Simulation summary

Formula & Symmetry & System & Method & Remark & Result \\
\hline
WO$_3$ glass & - & reaction W-O + H2 → W-H + H-O of one molecule with one W-O bond, at a typical 1.69 Å W–O bond, attacked W bonded to 5 O, leaving O bonded to 1 W & PBE0-D3(BJ) on r2SCAN+rVV10 geometries & barely checked against measurements; a learned potential made the glass; its cells are open ones, with large voids; probably about 0.2 eV too low, to judge by coupled cluster on molecules; the search is unsure in glasses with a metal; reducing the cations instead may be far more favourable; the attacked bond doesn't fully break & E$_{TS}$ (vs. free gas + empty glass) 1.87 eV; activation energy relative to the molecule's lowest-energy state next to the bond 1.95 eV \\
gas-phase dissociative electron attachment e⁻ + BMe2(NC4H8) → BMe(NC4H8)⁻ + CH3 & - & ligand: pyrrolidino & r2SCAN-D4//ωB97X-D3(BJ) & not checked against measurements & thermodynamic threshold (T = 0 K) 4.29 eV \\
H-passivated Ge(111) slab, one H per top Ge atom, with 3.2 H per square nanometre adsorbed on it & - & removal of one surface atom as GeH4(g), 1.25 nm² slab cell & HSE06//r2SCAN+rVV10 & not checked against measurements; a rebuilt layer, which a real surface needn't reach; an upper bound & lowest-energy removal cost among the sites examined, any ligands taken off the surface 1.35 eV \\
reaction TaCp(CO)3* → TaCp(CO)2* + CO* on N-terminated ε-TaN(10-11) & - & - & rev-vdW-DF2 & this method puts whole depositions too far uphill; a pose with a barely broken bond is lower & reaction energy for separately adsorbed reactants and products -0.35 eV \\
zinc-blende GaP & F-43m & defect pair of an O-for-P substitution and a H interstitial, charge 0, atom: O with 3 Ga at 1.98 to 1.99 Å, part of the defect & PBEsol ΔSCF on r2SCAN geometries & such values missed their lab check; one k-point can split like atoms by about 0.3 eV & ΔE$_B$(O 1s) relative to O_P (q = +1) -0.56 eV \\
monoclinic ZrO2 & P21/c & Ga on Zr's site next to Ta on Zr's site, charge -1, spin 1/2, about C1 symmetry, nucleus: O with 1 Ta at 2.03 Å and 2 Zr at 2.09 to 2.12 Å, 2.03 Å from the atom with the most spin & DFT-HSE06 & - & ¹⁷O principal hyperfine coupling constant (smallest in magnitude) -4.28 MHz; ¹⁷O principal hyperfine coupling constant (middle by magnitude) 7.47 MHz; ¹⁷O HFC principal value A$_{ii}$ (greatest in magnitude) 8.09 MHz; core spin-polarisation contribution to A$_{iso}$(¹⁷O) 1.04 MHz \\
vacancy on the O sublattice at the 180° ferroelectric domain wall on (010) in polar orthorhombic (Pca2₁) HfO$_2$ & - & with the tetragonal pattern kept and the polar layers in register, at +1% biaxial strain across the polar axis, charge +2, defect at (0.25, 0.75, 0.25) of the non-polar parent's cell, 3-fold O site, one defect per 53 Å² of wall & r2SCAN+rVV10 & not checked against measurements; uncorrected for its images' field, which can attract the wall & magnitude of the defect energy difference between the two domains 0.019 eV \\
Al-N hydrolysis step in acidic wet etching of AlN (modeled by the AlCl₂(H₂O)-NH₂ cluster) with aqueous H₃O⁺ & - & 3 more waters included explicitly, 1 mol dm⁻³ etchant, proceeds by hydrolysis & DLPNO-CCSD(T)/CBS//B3LYP-D4 plus ωB97M-V/SMD solvation & this method missed its lab check; the metal has fewer neighbors than in many solids, so may react far more easily than its film; the metal may hold too few waters; ωB97M-V's barriers on metals are below measured ones & largest free energy barrier at 25 °C measured from the reactants or any preceding minimum 60.3 kJ/mol; log10 of the pseudo-first-order Eyring rate constant per bond in s⁻¹ at 25 °C and 1 mol/L etchant 2.2 \\